Simulation summary

r2SCAN+D3(BJ) gives orthorhombic Mg2ZrO4 [Imma, orthorhombic] an energy of formation of -3.3 eV/atom.
DSH predicts that InAlS3 [R3c] (-1.5% uniaxial strain along [0001]) has a calculated smallest direct gap of 3.021 eV.
OFR2 gives tetragonal HfNb2N [P4/nmm, tetragonal] an energy of formation of -0.9 eV/atom.
HSE06 predicts that trigonal ordered K0.5Na0.5CuTe [P-3m1, trigonal] has a calculated band gap of 1.7 eV.
r2SCAN+D3(BJ)-ATM gives SrHfO3 [Cmcm] a volume of 13 Å³/atom.
PET-OMat-S (machine-learned potential) gives AuCu2Sn [I-4m2] a lowest optical phonon at the zone centre (negative if imaginary) of 75.94 cm⁻¹.
r2SCAN predicts that tetragonal ordered SnS0.2Se0.4Te0.4 [I4mm, tetragonal] has a calculated band gap of 0.2 eV.
BEEF-vdW predicts that AgCuGa2Te3S [Cm] (+3% biaxial strain in the (001) plane) has an energy relative to the unstrained cell of 7.443 meV/atom and a mean in-plane stress, positive in tension of 1.388 GPa.